DFT results

At the r2SCAN level, LaZn13 (Fm-3c) shows a calculated VBM–CBM gap of 0.00 eV.
At the r2SCAN, Reuss's bound at 300 K level, Ge3N4 (P-43m) shows a bulk modulus (Reuss bound) at 300 K calculated with r²SCAN of 169.7 GPa. As measured, Ge3N4 (γ, spinel, Fd-3m) has a bulk modulus of 295 GPa (equation of state).